Computed values

DFT-r2SCAN gives LuAu3 (space group Pmmn) a cell volume per atom of 19 Å3/atom.
DFT-r2SCAN predicts that As at the S position (As_S) (6-fold site) in AgBi₂S₃F (space group No. 11) (1 of 12 replaced) has a calculated maximum gap around the Fermi energy of 0.571 eV and a calculated HOMO-LUMO gap of 0.000 eV.
DFT-r2SCAN gives MgPb₂Sn₃Te₆ (space group No. 12) (remark: doubtful: it includes the strain energy of another functional's geometry) a formation energy of -0.4 eV/atom.
rVV10 gives a nanosheet of CrSeBr (space group No. 156) (layer count 1) a maximum site-projected spin moment of 3.015 μB, a magnetocrystalline anisotropy energy (positive for an easy axis) of -0.017 meV atom⁻¹, an E_MCA/A of the film (> 0 for easy axis) of -0.071 mJ/m² and an orbital part of the moment on the most strongly magnetic element of 0.003 μB.
DFT-HSE06 predicts that Ag₂SiTe₃ (space group No. 9) has a cell volume per atom of 31 Å3/atom.
DFT-HSE06 predicts that a (100)-oriented surface of TaRh (space group No. 51) (6.8-Å-thick slab) (remark: doubtful: it includes the strain energy of another functional's geometry) has a specific surface energy of 2.6 J m⁻².
DSH gives Te substituting for Cu in CuSiO3 (space group Pmma) (1 in 8) (remark: not the ground state) a calculated HOMO-LUMO gap of 3.208 eV, a net spin magnetic moment per cell of 5 μB and a maximum site-projected spin moment of 0.889 μB.
DFT-HSE06 predicts that VP₂O₇ (space group No. 15) has a calculated HOMO-LUMO gap of 4.109 eV and a maximum site-projected spin moment of 0.797 μB.
r²SCAN+rVV10 gives Si at the Al position (Si_Al) (site 6 of 6) in CoCu₃Al₆ (space group No. 156) (1 of 18 replaced) a N(E) within ~0.4 eV of EF of 0.211 states/eV per atom.
rVV10 predicts that Pb₃GeSe₄ (space group No. 6) (remark: doubtful: the gap is so narrow that the bands may be inverted) has a harmonic mean of the directional hole effective masses of 0.221 mₑ.
vdW-DF2 gives AlB2-type ZrB2 (space group P6/mmm) a N(E) within ~0.4 eV of EF of 0.106 states/eV per atom.
r²SCAN+rVV10 predicts that Pt substituting for Cu in chalcopyrite CuAlS2 (space group I-42d) (1 in 8) has a calculated maximum gap around the Fermi energy of 1.708 eV and a calculated HOMO-LUMO gap of 0.000 eV. When undoped CuAlS2 (I-42d) is measured, the band gap is 3.6 eV (direct).
DFT-r2SCAN predicts that a neutral Si vacancy (site 6 of 7) in Ti3VGeSi7 (space group P2) (36-atom cell) has an average outward displacement of the defect's nearest neighbors of -0.045 Å and a maximum displacement of a host atom from its unrelaxed position of 0.313 Å.
MACE-MPA-0 (machine-learned potential) predicts that K₂LiBP₂ (space group No. 12) has a Debye temperature from elastic constants of 300.5 K.
DFT-HSE06 gives a neutral Ag vacancy (V_Ag) in Ba₃MgAg₂ (space group No. 123) (supercell of 24 atoms) a N(E) within ~0.4 eV of EF of 0.802 states/eV per atom.
PBEsol+U predicts that fergusonite GdNbO₄ has a maximum site-projected spin moment of 6.847 μB.
DFT-PBEsol gives ordered Zn₀.₅Cd₀.₅S₀.₇₅Se₀.₂₅ (space group No. 25) a calculated VBM–CBM gap of 1.2 eV.
rVV10 predicts that a nanosheet of Te₂As₂S (space group No. 166) (layer count 1) has an electron effective mass of 0.09 mₑ.
DFT-PBEsol predicts that a neutral Ta vacancy (V_Ta) (12-fold site) in Ta₅Sb₄ (space group No. 87) (supercell of 27 atoms) has a N(E) within ~0.4 eV of EF of 0.456 states/eV per atom.
DFT-r2SCAN predicts that ordered CuCNSe₀.₂₅S₀.₇₅ (space group No. 160) has an electron effective mass of 2.18 mₑ.
MS-B86bl predicts that Rb₃K₂AgSb₂ (space group No. 166) has a calculated VBM–CBM gap of 1.3 eV.
HISS predicts that NiAuSnSb (space group No. 156) has a N(E) within ~0.4 eV of EF of 0.281 states/eV per atom.
DFT-HSE06 predicts that a neutral H interstitial in W2MnB2 (space group P4/mbm) (30-atom cell, from the pure elements) (remark: not the ground state; doubtful: it includes the strain energy of another functional's geometry) has a formation energy of 1.1 eV.
OFR2 gives the (001) surface of Rh2Pt5 (space group C2/m) (6.1 Å film) a calculated VBM–CBM gap of 0.0 eV.